Simulation summary

Crystal & Symmetry & System & Theory & Remark & Result \\
\hline
TlPbGaF6 & P3 & - & r²SCAN & - & hole mass (harmonic mean over directions) 1.847 m_e; shear modulus (Hill average) 12.92 GPa; Young's modulus (Hill average) 31.85 GPa; elastic constant C11 57.80 GPa; elastic constant C12 29.07 GPa \\
Hg2BeSSe2 & P3m1 & - & r²SCAN & - & density 6.932 g/cm³; mean distance to the nearest neighbour 2.389 Å; lattice constant a 4.006 Å; lattice constant c 20.69 Å; mean distance from the Be site to its 4 nearest neighbours 2.328 Å \\
Sr3Lu4O9 & R3 & - & mBEEF & - & volume 15.5 Å³/atom \\
AlBP2 & Pmn2_1 & - & mTASK & - & calculated band gap 1.43 eV \\
Cd2Zn2S3Se & Amm2 & - & PBEsol & - & lowest optical phonon at the zone centre (negative if imaginary) 40.07 cm⁻¹ \\
BePbSb2 & I-42d & biaxially strained by -1% in the (100) plane & PBEsol & - & volume 28.4 Å³/atom \\
TaIrGe & P-6m2 & - & PBEsol & doubtful & mean Fermi velocity 4.761 10⁵ m/s \\
LuMgTi4Co6 & I4/mmm & - & PBEsol & - & bulk modulus 150 GPa \\
Rb3ScCl6 & R-3 & - & HSE06 & - & density 2.517 g/cm³; mean distance to the nearest neighbour 2.739 Å; lattice constant a 7.992 Å; lattice constant c 18.39 Å; mean distance from Rb to its 6 nearest neighbours 3.340 Å \\
GdSnN & P4/nmm & - & HSE06 & without LO-TO splitting & top optical phonon 525 cm-1 \\
RhPdCuAl & F-43m & +3% biaxial strain in the (111) plane, other dimensions held & HSE06 & - & calculated band gap 0.00 eV \\
scandium disilicide & P6/mmm & - & MACE-MPA-0 (machine-learned potential) & - & energy of formation -0.37 eV/atom \\